Calculated properties

Task: estimate the HSE06 result for the (100) surface of KO₃I [No. 11] (8.3 Å film).
Answer: electron affinity χ 2.50 eV

Task: estimate the mBEEF result for an atomically thin sheet of SbSeO.
Answer: electron affinity χ 3.59 eV

Q: What does r2SCAN give for the (100) surface of CuLi₄NCl₂ [No. 71] (7.2 Å film)?
A: The electron affinity χ is 2.69 eV.

Task: estimate the PBEsol result for the (110) surface of SrGeN₂ [No. 122] (8.0 Å film).
Answer: electron affinity χ 2.41 eV

Q: What does r2SCAN give for an atomically thin sheet of HfSSe [No. 12] (1 layer)?
A: The electron affinity χ is 5.10 eV.

Task: estimate the optB88-vdW result for the (010) surface of Sb2Se3 [P21/m] (6.0 Å film).
Answer: electron affinity χ 4.80 eV
In the lab, Sb2Se3 (Pnma) shows an electron affinity of 4.15 eV.

Q: What does GAM give for the (11-20) surface of SrCoAsO6 [P312] (7.3 Å film)?
A: The electron affinity χ is 5.98 eV.

Q: What does r2SCAN+rVV10 give for the (100) surface of CrCuSr₂O₃S [No. 129] (5.8 Å film)?
A: The electron affinity χ is 2.32 eV.

Q: What does PBEsol give for the (100) surface of calcium silver tin sulfide (CaAg₂SnS₄) [No. 121] (12.2 Å film)?
A: The electron affinity χ is 4.21 eV.

Task: estimate the PBEsol result for the (100) surface of gallium aluminum nitride (GaAlN₂) [No. 29] (13.6 Å film).
Answer: electron affinity χ 3.51 eV

Task: estimate the r2SCAN result for the (110) surface of rubidium potassium cobalt hydride (Rb₂KCoH₆) [No. 225] (11.7 Å film).
Answer: electron affinity χ 1.18 eV

Q: What does HSE06 give for the (110) surface of Pb₄Se₃Te [No. 123] (6.2 Å film)?
A: The electron affinity χ is 3.01 eV.

Q: What does HLE16 give for the (010) surface of cadmium mercury telluride (CdHg₄Te₅) [No. 44] (11.5 Å film)?
A: The electron affinity χ is 5.25 eV.

Q: What does vdW-DF3-opt1 give for the (100) surface of lead oxide (Pb₃O₄) [No. 55] (17.0 Å film)?
A: The electron affinity χ is 4.88 eV.

Task: estimate the HSE06 result for the (112̄0) surface of nickel fluoride (NiF₃) [No. 148] (9.6 Å film).
Answer: electron affinity χ 8.76 eV

Task: estimate the rVV10 result for an atomically thin sheet of Sb₄S₂SeTe₃ [No. 8] (1 layer) (remark: doubtful).
Answer: electron affinity χ 5.26 eV

Q: What does PBEsol give for the (100) surface of strontium indium aluminum telluride (SrInAlTe₄) [No. 125] (12.4 Å film)?
A: The electron affinity χ is 4.38 eV.

Task: estimate the HSE06+D3(BJ) result for an atomically thin sheet of YPSe₄ [No. 2] (1 layer).
Answer: electron affinity χ 4.23 eV

Q: What does r2SCAN give for the (010) surface of AuAlS2 [P2/c] (10.6 Å film)?
A: The electron affinity χ is 3.69 eV.

Task: estimate the HSE06 result for a (001) slab of lutetium zirconium oxide (Lu₂ZrO₅) (about 11 Å thick (on the ordered crystal's own axes), with La for the outermost Lu).
Answer: electron affinity χ 0.79 eV

Q: What does TASK give for an atomically thin sheet of Sr₂TeBr₂ [No. 166] (3 layers)?
A: The electron affinity χ is 1.76 eV.

Q: What does HSE06 give for the (100) surface of TiZr₂GeO₈ [No. 65] (9.9 Å film)?
A: The electron affinity χ is 5.83 eV.

Q: What does HISS give for a (11-20) film of FrCrSe2 (about 8 Å thick (on the ordered crystal's own axes), with Cs for the outermost Fr)?
A: The electron affinity χ is 2.61 eV.

Q: What does HSE12s give for the (101̄0) surface of lithium lanthanum arsenide (Li₃LaAs₂) [No. 164] (11.2 Å film)?
A: The electron affinity χ is 3.50 eV.

Q: What does HISS give for a neutral Al-on-Na antisite in a sheet of NaAlP2Se6 (40-atom cell)?
A: The electron affinity χ is 3.90 eV.

Task: estimate the SCAN result for the (100) surface of Al₄InAs₃Sb₂ [No. 44] (8.4 Å film).
Answer: electron affinity χ 4.10 eV

Q: What does HISS give for the (010) surface of cesium ruthenium oxide (Cs₄RuO₄) [No. 12] (13.2 Å film)?
A: The electron affinity χ is 2.01 eV.

Task: estimate the r2SCAN+D3(BJ)-ATM result for the (112̄0) surface of barium osmium fluoride (BaOsF₆) [No. 148] (11.2 Å film).
Answer: electron affinity χ 5.21 eV

Task: estimate the HSE06 result for a (112̄0) slab of cesium potassium iodide (Cs₂KI₃) (about 10 Å thick ({110} on the underlying cubic axes)).
Answer: electron affinity χ 1.40 eV

Task: estimate the vdW-DF-cx result for the (100) surface of KPbF2Br [Cmcm] (11.9 Å film).
Answer: electron affinity χ 2.15 eV

Q: What does HISS give for Cl substituting for I in a sheet of Au2BrI (1 in 9) (remark: doubtful)?
A: The electron affinity χ is 2.51 eV.

Q: What does r2SCAN+D3(BJ)-ATM give for the (110) surface of Sr₂P₂O₇ [No. 12] (11.4 Å film)?
A: The electron affinity χ is 0.80 eV.